DFT results

- SnY4N2S [P-6m2]: BLYP density of states within about 0.4 eV of the Fermi level 0.334 states/eV per atom
- Ti2CaSrO6 [I-42m], (100) slab, 10.8 Å thick film: GGA-PBEsol surface energy 1.03 J/m2
- MgCdZn2O4 [Cmmm], neutral Cd vacancy, 32-atom cell, from the pure elements: GGA-PBEsol defect formation energy 3.83 eV
- NbMn2S6 [C2/m], sheet, 2 layers: DFT-LDA calculated band gap 0.00 eV
- Mo2Ta [I4/mmm], neutral tantalum vacancy defect, 27-site supercell, μ_Ta at the Ta-rich limit: r2SCAN meta-GGA defect formation energy 5.01 eV
- Al4Co3Pt [P4/mmm]: r2SCAN meta-GGA density of states within about 0.4 eV of the Fermi level 0.363 states/eV per atom
- CuGaTe2, (110) film, about 8 Å thick: GGA-PBEsol ionization energy 4.76 eV
- ScNi4As2 [P42/mnm], neutral As vacancy, 28-atom cell: r²SCAN-L density of states within about 0.4 eV of the Fermi level 0.806 states/eV per atom
- MoLi2OF5 [Cm]: CAM-B3LYP (remark: doubtful) calculated widest gap near the Fermi level 6.865 eV
- TiHfCN [P4/mmm], (110) surface, 6.6 Å film: optB88-vdW work function 3.32 eV
- InHg2AgSe3S [Cm]: GGA-PBEsol energy of formation -0.29 eV/atom
- PtAg15 [P-6m2], neutral Ag interstitial, 32-atom cell: GGA-PBEsol density of states within about 0.4 eV of the Fermi level 0.290 states/eV per atom
- D03 Fe3Ge, antimony substituting for iron (next to 8 Fe), 1 of 24 replaced: r2SCAN meta-GGA substitution energy 2.79 eV
- Al2Ag2S2TeSe [P1]: r2SCAN meta-GGA energy of formation -0.73 eV/atom
- Fe6ScGe6 [P6/mmm], (10-11) slab, 7.5 Å thick film: r2SCAN meta-GGA (remark: not the ground state) density of states within about 0.2 eV of the Fermi level 0.526 states/eV per atom, spin polarisation near the Fermi level -8.79 %, largest spin moment on one atom 2.837 μB
- ordered W0.625Mo0.375 [R32], (10-10) slab, 8.2 Å thick film: HSE06 hybrid DFT density of states within about 0.2 eV of the Fermi level 0.650 states/eV per atom
- La2GdO3 [P-3m1], (10-10) slab, 9.2 Å thick film: r2SCAN meta-GGA work function 3.12 eV
- ordered SnS0.5Se1.5 [P3m1], neutral tin antisite on the sulfur site (site 1 of 2), supercell size: 36 atoms, reference: pure elements: PET-OMAD-S+D3(BJ) (machine-learned potential) (remark: doubtful: it relaxed to a cell whose proportions differ from the given one's by over 8%) defect formation energy 0.86 eV
- CuSn2 [Fm-3m]: PET-OMat-S (machine-learned potential) volume 22.9 Å³/atom
- La4Te7 [Cmm2], bromine substituting for tellurium (5-fold site), 1 of 21 replaced: rev-vdW-DF2 density of states within about 0.4 eV of the Fermi level 0.170 states/eV per atom
- ZnRhRuTi [P4mm]: GGA-PBEsol density of states within about 0.4 eV of the Fermi level 0.544 states/eV per atom
- Sr2BaSi3O9 [R3m]: GGA-PBEsol energy of formation -2.86 eV/atom
- EuMg2Sb2 [P-3m1], Yb substituting for Eu, 1 in 6: HSE06 hybrid DFT density of states within about 0.4 eV of the Fermi level 0.008 states/eV per atom, net spin moment of the cell 35 μB, largest spin moment on one atom 6.946 μB
- Sc3Si5 [P31m], aluminum substituting for silicon (6-fold site), 1 of 15 replaced: r²SCAN-L density of states within about 0.4 eV of the Fermi level 0.354 states/eV per atom